Calculated properties

Q: What does a mean-field microkinetic model on RPBE//rev-vdW-DF2 (worse than guessing on published processes) give for thermal ALD of HfSi on Si-terminated HfSi(210) (axes b < c < a) from HfCp2Cl2, then Si2H6 (doses: 10 Pa for 2 s then 100 Pa for 10 s, with 5 s purges) (remark: this model missed its lab check; the model has no sink for the precursor's carbon, so any that stays limits growth; no growth of HfSi; that may be false, as this functional puts deposition too far uphill)?
A: The net Hf atom uptake per ALD cycle at 100 °C is 0.00 atoms/nm², the net Si atom uptake per ALD cycle at 100 °C is 0.00 atoms/nm², the net Hf atom uptake per ALD cycle at 200 °C is 0.00 atoms/nm² and the net Si atom uptake per ALD cycle at 200 °C is 0.00 atoms/nm².

Q: What does a mean-field microkinetic model on RPBE//rev-vdW-DF2 (worse than guessing on published processes) give for the thermal ALD process for HfN with HfCl4 as the first precursor and NH3 as the second reactant on Hf- and N-co-terminated HfN(100) (doses: 10 Pa for 2 s then 100 Pa for 10 s, with 5 s purges) (remark: this model missed its lab check; the model lacks some of a nitride's states, so a lack of growth may be false; saturation is unsure, as dense layers rebuild the surface; no growth of HfN; that may be false, as this functional puts deposition too far uphill)?
A: The net Hf atom uptake per ALD cycle at 400 °C is 0.041 atoms/nm² and the net N atom uptake per ALD cycle at 400 °C is 0.055 atoms/nm².